Computed values

formula  method  remark  log10 of the high-pressure-limit unimolecular rate constant k∞ in s⁻¹ at 200 °C  log10 of the high-pressure-limit unimolecular rate constant k∞ in s⁻¹ at 300 °C  log10 of the high-pressure-limit unimolecular rate constant k∞ in s⁻¹ at 400 °C
gas-phase reaction AsH2(NHtBu) → AsH2(NH2) + Me2C=CH2  transition-state theory on CCSD(T)//PBE0-D3(BJ)  not checked against measurements  -17.7  -12.2  -8.4
the gas-phase reaction Sn(OEt)4 → SnH(OEt)3 + MeCHO  transition-state theory on r2SCAN-D4//PBE0-D3(BJ)  not checked against measurements  -6.0  -2.6  -0.1
the gas-phase reaction ZnH(SH) → Zn + H2S  transition-state theory on r2SCAN-D4//PBE0-D3(BJ)  not checked against measurements  -14.5  -9.6  -6.1
gas-phase reaction SiF3(OEt) → SiF3(OH) + C2H4  transition-state theory on r2SCAN-D4//PBE0-D3(BJ)  not checked against measurements  -11.7  -7.3  -4.1
gas-phase reaction BiH2(SMe) → BiH + MeSH  transition-state theory on ωB97M(2)//PBE0-D3(BJ)  not checked against measurements; the products need a change of spin  0.0  2.3  4.0
the gas-phase reaction TeEt2 → TeHEt + C2H4  transition-state theory on CCSD(T)//PBE0-D3(BJ)  not checked against measurements  -12.2  -7.6  -4.4
the gas-phase reaction AlH2(NH2) → AlH + NH3  transition-state theory on ωB97M(2)//PBE0-D3(BJ)  not checked against measurements; the program warned about an electronic state  -20.3  -14.4  -10.2
gas-phase reaction PH2(OMe) → PH3 + HCHO  transition-state theory on CCSD(T)//PBE0-D3(BJ)  not checked against measurements  -21.5  -15.5  -11.2
gas-phase reaction InMe2(NEt2) → InHMe2 + EtN=CHMe  transition-state theory on CCSD(T)//PBE0-D3(BJ)  not checked against measurements  -1.2  1.3  3.2
gas-phase reaction Al(OMe)3 → AlH(OMe)2 + HCHO  transition-state theory on ωB97M(2)//PBE0-D3(BJ)  not checked against measurements; the saddle lies below the separated products  -8.5  -4.6  -1.8
gas-phase reaction GaMe2(OtBu) → GaMe2(OH) + Me2C=CH2  transition-state theory on r2SCAN-D4//PBE0-D3(BJ)  not checked against measurements  -11.5  -7.1  -4.0
the gas-phase reaction AlMe2Et → AlHMe2 + C2H4  transition-state theory on ωB97M(2)//PBE0-D3(BJ)  not checked against measurements  -3.5  -0.8  1.2
gas-phase reaction SbH2(nPr) → SbH + C3H8  transition-state theory on ωB97M(2)//PBE0-D3(BJ)  not checked against measurements; the products need a change of spin  -6.7  -3.1  -0.6
gas-phase reaction Be(OEt)2 → BeH(OEt) + MeCHO  transition-state theory on ωB97M(2)//PBE0-D3(BJ)  not checked against measurements; the saddle lies below the separated products  -7.4  -3.7  -1.1
gas-phase reaction InMe2(tBu) → InHMe2 + Me2C=CH2  transition-state theory on ωB97M(2)//PBE0-D3(BJ)  not checked against measurements  -5.7  -2.6  -0.3
the gas-phase reaction Al(iPr)Cl2 → AlHCl2 + propene  transition-state theory on r2SCAN-D4//PBE0-D3(BJ)  not checked against measurements  -2.1  0.5  2.4
gas-phase reaction SiH3(NHEt) → SiH3(NH2) + C2H4  transition-state theory on CCSD(T)//PBE0-D3(BJ)  not checked against measurements  -20.0  -14.2  -10.0
gas-phase reaction Si(iBu)Cl3 → SiHCl3 + Me2C=CH2  transition-state theory on ωB97M-V//PBE0-D3(BJ)  not checked against measurements  -19.0  -13.4  -9.5
gas-phase reaction Ta(NtBu)Et3 → Ta(NtBu)HEt2 + C2H4  transition-state theory on PBE0-D3(BJ)  not checked against measurements; the saddle lies below the separated products  -1.8  0.8  2.6
the gas-phase reaction TaCl4(NEtMe) → TaHCl4 + MeN=CHMe  transition-state theory on PBE0-D3(BJ)  not checked against measurements; the saddle lies below the separated products  -5.2  -2.0  0.2
gas-phase reaction Be(OiPr)2 → BeH(OiPr) + Me2CO  transition-state theory on ωB97M(2)//PBE0-D3(BJ)  not checked against measurements; the saddle lies below the separated products  -4.9  -1.7  0.5
the gas-phase reaction SbH2F → SbH + HF  transition-state theory on ωB97M-V//PBE0-D3(BJ)  not checked against measurements; the products need a change of spin  -11.2  -6.9  -3.8
gas-phase reaction GeMe3(iPr) → GeHMe3 + propene  transition-state theory on ωB97M-V//PBE0-D3(BJ)  not checked against measurements  -30.6  -22.9  -17.5
the gas-phase reaction SnMe3(OEt) → SnMe3(OH) + C2H4  transition-state theory on ωB97M(2)//PBE0-D3(BJ)  not checked against measurements  -15.0  -9.9  -6.4